Simulation summary

We ran HSE06 on Fe on Ge's site in diamond-cubic Ge (Fd-3m) (at the measured lattice, charge -2, spin 2, about D2d symmetry, nucleus: Fe with 4 Ge at 2.40 Å, part of the defect and with the most spin) (remark: transition-metal guests' couplings missed their lab check; the orbital term is left out, and may be large) and found that its ⁵⁷Fe Fermi contact coupling is -6.40 MHz and its ⁵⁷Fe dipolar hyperfine parameter A_dip (A∥ = A_iso + 2A_dip) is -4.69 MHz.

We ran r2SCAN-D4/SMD//B3LYP-D4 on the aqueous cleavage of the Si-N bond of Si(CH3)2(NH2)-NHSiH3 (a cluster model of SiCN) by H2F3⁻ (3 further explicit waters, etchant at 1 mol/L, associative path) (remark: this method missed its lab check) and found that its Gibbs free energy of the reactant complex relative to the separated reactants at 25 °C is -15.2 kJ/mol, its Gibbs free energy difference ΔG at 25 °C of transition state 1 (Si-F formation accompanied by H transfer) with respect to the sum of the isolated reactants is 10.7 kJ/mol, its Gibbs free energy at 25 °C of adduct intermediate Int1 referenced to the infinitely separated reactants is -25.5 kJ/mol, its TS2 free energy referenced to the free reactants (H-transfer step, T = 25 °C) is 1.4 kJ/mol, its G(INT2, adduct) − G(separated reactants) at 25 °C is -16.6 kJ/mol and its ΔG(isolated reactants → TS3) at 25 °C with the Si-F bond forming in TS3 is 17.9 kJ/mol.

We ran PBEsol on rescaled r2SCAN geometries on the Mo-O pair (Mo on Al's site and interstitial O) in Al (Fm-3m) (108-site supercell) (remark: not checked against measurements; may not be converged with the k-mesh; only an order of magnitude, with no vibrational entropy) and found that its equilibrium log₁₀[c_pair/(c1 c2)] in dilute solution at 100 °C (c1 and c2 for unpaired atoms, all concentrations per host atom) is 1.7 and its equilibrium log₁₀[c_pair/(c1 c2)] in dilute solution at 400 °C (c1 and c2 for unpaired atoms, all concentrations per host atom) is 1.4.

We ran r2SCAN+rVV10 on a surface As atom (bonded to 3 Ga, and to W of the adsorbate; 0.2 Å below the adsorbate-free surface's top heavy atom) beside intact adsorbed WF6 on clean GaAs(110) slab (areal coverage of 0.74 per square nanometer) and found that its shortest As–Ga bond length is 2.44 angstrom, its length of the longest arsenic–gallium bond is 2.47 angstrom and its As–W bond length to the adsorbate is 2.83 angstrom.

We ran r2SCAN on a P vacancy decorated with H near the Al₂O₃ on In-terminated InP(001) interface (2.0 Å into the InP from interface 1, its upper cation-terminated (001) face against Al₂O₃) (remark: one site in one model; one charge is only metastable; includes a wider rearrangement of the stack; the same calculation in HSE06 missed its lab check) and found that its Fermi level position above the InP VBM where the stable charge state changes between +1 and 0 is -0.33 eV.

When the reaction Si-Si + HCl → Si-Cl + H-Si of one molecule with one Si-Si bond in glassy SiO_x at x = 1.75 (Si₄₀O₇₀ structural model) (final (product) state at a representative Si–Si bond (2.34 Å), attacked Si environment 3 O + 1 Si, leaving Si environment 3 O + 1 Si at 102°, 115° and 120° to the bond) is calculated with r2SCAN+rVV10 (remark: the glass is a bond-switching model), the Bader effective charge of the Si being attacked is 3.19 e, the QTAIM charge of the leaving Si atom is 3.12 e, the AIM charge on the chlorine atom from the reactant molecule is -0.75 e and the Bader charge of the transferred hydrogen is -0.68 e.

We ran HSE06+D3(BJ)//r2SCAN+rVV10 on a 2-atom Mo cluster on the bare GaN(101̄0) surface (lowest-energy structure found, unreacted with the surface) (remark: the same calculation in r2SCAN+rVV10 missed its lab check; the intact adatom is only metastable) and found that its per-atom dissociation energy of the supported cluster into isolated adatoms is 0.94 eV and its E_(N−1) + E1 − EN (adsorbed clusters and isolated adatom) is 1.88 eV.

We ran r2SCAN molecular dynamics on one impact of a neutral 50 eV Ar atom on α-Al₂O₃(0001) surface with 15.3 nm⁻² bridging OH groups (normal-incidence trajectory, lateral offset 1.44 Å from H (0.8 Å above top) and 0.95 Å from O (at top), T = 0 K, depths from the top host atom (positive into the slab)) (remark: the total energy wasn't well conserved; one trajectory, not a mean) and found that its ΔPE at 0.8 fs is -0.03 eV, its ΔPE at 5 fs is 0.03 eV, its ΔPE at 9.2 fs is 0.88 eV, its ΔPE at 13.4 fs is 5.21 eV, its ΔPE at 17.8 fs is 12.49 eV and its ΔPE at 18.7 fs is 13.19 eV.

When the band of the rock of CH3 bonded to N (mixed with the antisymmetric N-C stretch of CH3 bonded to N; the 4th highest in wavenumber of 4 such; one mode per cell) at the reacting site after the step SiMe3(NMe2) → SiMe3* + NMe2* on bare α-quartz SiO2(0001), closed by siloxane bridges (1.4 nm² cell) is calculated with r2SCAN+rVV10 (remark: not checked against measurements; the product may have lower forms), the out-of-plane IR intensity per cell is 0.2 km/mol.

When a Zn atom (bonded to 4 O; 3.65 Å from the defect) at an O vacancy holding two H (charge +2; as one H on metal and a hydroxyl; the missing O was bonded to 2 Ga and 1 Zn; nearest metals Ga at 1.7 Å, Ga at 1.9 Å, Zn at 2.3 Å, Zn at 2.7 Å and Ga at 3.4 Å) in amorphous Ga-Zn mixed oxide with a molar Ga-to-Zn ratio of 1:1 is calculated with r2SCAN (remark: such values missed their lab check; a learned potential made the glass), the C_Q(⁶⁷Zn) is 13.8 MHz and the electric field gradient asymmetry parameter is 0.57.

When Co(CH₂CHCH₂)(CO)₃ + (CH₃)₂NNH₂ → Co(CH₃N(CH₃)NH)(CO)₃ + CH₃CHCH₂ (protonolysis, gas phase) is calculated with ωB97M-V//ωB97X-D3(BJ) (remark: this method missed its lab check on activation energies), the ΔH‡ (298 K, singlet path, vs. separated reactants) is 96.8 kJ/mol.

We ran r2SCAN on HSE06 geometries on Ga on Si's site next to interstitial Cr in diamond cubic Si (Fd-3m) (charge +1, spin 2, about Cs symmetry, nucleus: Si with 4 Si at 2.33 to 2.36 Å, 4.88 Å from the atom with the most spin) (remark: the isotropic part lacks core polarization) and found that its ²⁹Si a_iso is -7.59 MHz and its b(²⁹Si) (A∥ = a + 2b) is -0.76 MHz.

When a single ruthenium adatom at an A-type step, with its square microfacet, on Mg(0001) is calculated with PBEsol (remark: the same calculation in r2SCAN+rVV10 missed its lab check on barriers; the adatom is metastable, as it's lower once it enters or rearranges the surface; it may sink or react before it hops), the upper-terrace diffusion barrier (hopping) is 0.074 eV and the migration barrier along the step bottom, by hopping is 0.818 eV.

When an H atom (neighbours In at 1.87 Å (which has 5 O), In at 1.92 Å (5 O); nearest O at 2.31 and 2.58 Å) at an O vacancy with one H 3.2 Å away (charge 0; as H on metal; the missing O was bonded to 4 In; the metals nearest to the vacant site are In at 1.9 Å, In at 2.0 Å, In at 2.4 Å, In at 3.8 Å and In at 3.8 Å) in amorphous In-Ga mixed oxide with a molar In-to-Ga ratio of 3:1 is calculated with LAK on r2SCAN geometries (remark: a learned potential made the glass; it may ionize in a larger cell; this form is never the stable one in HSE06), the integrated s spin density within the atom's PAW sphere is 0.005 electrons.

We ran RPBE//rev-vdW-DF2 on the reaction chd* → cyclo[CH2CHCHCHCHCH]* + H* on Mo(110) precovered with 10.7 F per nm² (1.12 nm² cell, chd: 1,3-cyclohexadiene) (remark: the layer has a lower arrangement that the search missed; the layer rearranges into a higher form than its reference, and a lower one may exist) and found that its difference in gas-referenced transition-state energy between the covered and clean surfaces (covered − clean) is 0.79 eV.

We ran r2SCAN on an In atom (bonded to 6 O; to 5 O without the defect; 2.88 Å from the defect) at interstitial H (charge -1; as a hydroxyl; nearest metals In at 2.6 Å, In at 2.7 Å, In at 2.7 Å, In at 2.7 Å and In at 2.9 Å) in amorphous form of In₂O₃ (remark: such values missed their lab check, which had only other elements; a learned potential made the glass; it may ionize in a larger cell; metals trap two of the electrons, and in HSE06 such forms are almost never as stable as charge +1) and found that its nuclear quadrupole interaction constant C_Q(¹¹⁵In) is -213 MHz and its electric field gradient asymmetry parameter is 0.37.

When the reaction Ir(MeCp)(cod)* → Ir(MeCp)* + cod* on Ir(111) precovered with 7.4 O per nm² (1.61 nm² cell, cod: 1,5-cyclooctadiene) is calculated with harmonic transition-state theory on RPBE//rev-vdW-DF2 (remark: DFT didn't follow the whole path; may be too fast, as any rise to the separated fragments isn't counted), the log10 of the reactive sticking probability at 300 °C, assuming no blocking by the layer is -23.8.

When tetragonal P42/nmc HfO₂ with Ca and Mo substituting 3.12% and 3.12% of the cations, respectively (stress-free, Hf₃₀CaMoO₆₄ SQS supercell, one configuration) is calculated with PBEsol (remark: the same calculation in r2SCAN+rVV10 missed its lab check; the tetragonal cell is distorted, and is tetragonal only on average; linear only in small fields), the tr(ε^S)/3 (static, relative) is 47.9, the lowest eigenvalue of the clamped static dielectric tensor is 21.7, the intermediate principal static dielectric constant at constant strain is 57.9 and the highest principal static relative permittivity at constant strain is 63.9.

When Al(C2H5)2I adsorbed on Al-terminated Al3Ta(110) is calculated with r2SCAN+rVV10//rev-vdW-DF2 (remark: the same calculation in rev-vdW-DF2 missed its lab check on binding energies; some starts fell apart, so it may be short-lived), the adsorption free energy in the harmonic approximation at 300 °C and 10 Pa is -0.25 eV and the adsorption free energy in the harmonic approximation at 400 °C and 10 Pa is 0.04 eV.

When Ga at the Cu(111)/3C-SiC(111) coincidence interface with Si-terminated SiC (area per solute 0.72 nm², supercell with 13:9 surface cells, rotation angle 13.9°, in-plane strains in SiC of -1.4% and -1.4%) is calculated with PBEsol (remark: the same calculation in r2SCAN missed its lab check; an idealized interface, with no sites tried inside the SiC; the conductor would break within itself first), the Rice-Wang embrittlement energy per solute atom, signed negative for embrittlers and positive for cohesion enhancers, solute ending up on the Cu fracture surface is -0.47 eV.

We ran harmonic transition-state theory on rev-vdW-DF2 on the reaction HCOOH* → CHOH* + O* on Rh(211) precovered with 1.7 (MeCp) per nm² (1.78 nm² cell) (remark: this method missed its lab check on clean surfaces' barriers; the layer has a lower arrangement that the search missed) and found that its log₁₀ of the forward rate constant kf (s⁻¹) at 200 °C is 3.2, its log₁₀ of the forward rate constant kf (s⁻¹) at 300 °C is 4.7, its log₁₀ of the forward rate constant kf (s⁻¹) at 400 °C is 5.8 and its log10 of the reverse rate coefficient in s⁻¹ per surface site at 300 °C, for unit coverages of the reacting species is 3.3.

When vacancy-assisted titanium migration in Ni₂Si (dinickel silicide) (Pnma, no. 62) (Ni sublattice, paired with V_Ni, lattice parameters b < a < c) is calculated with r2SCAN, the Bader charge of Ti in the lowest-energy configuration is 1.42 e, the magnetic moment of the titanium atom in the minimum-energy configuration is 0 μB, the defect-induced volume change upon relaxation, lowest-energy state is 2.2 Å3, the shortest Ti–Si interatomic distance in the most stable configuration is 2.54 angstrom and the shortest Ti–Ni interatomic distance in the most stable configuration is 2.56 angstrom.

When erbium substituting for aluminum in ordered AlSb₀.₁₂₅As₀.₈₇₅ (F4̄3m, no. 216) (ordered alloy, 16e site, 4 As neighbours at a mean 2.48 Å, pure elements as reservoirs) is calculated with HSE06 (remark: the guest's 4f shell is frozen; not checked against measurements), the defect formation energy E^f for a mid-gap Fermi level is -0.50 eV, the stable charge state q at midgap EF is 0.00 e and the formation energy (charge 0, Fermi level at VBM) is -0.50 eV.

When bismuth substituting for niobium in NbSi₂ (niobium disilicide) (P6₂22, no. 180) is calculated with r2SCAN, the Bader charge on Bi is 0.30 e, the Bi magnetic moment is 0 μB, the trace of the relaxation volume tensor is 16.5 Å3, the nearest Bi–Si separation is 2.78 angstrom and the nearest Bi–Nb separation is 3.26 angstrom.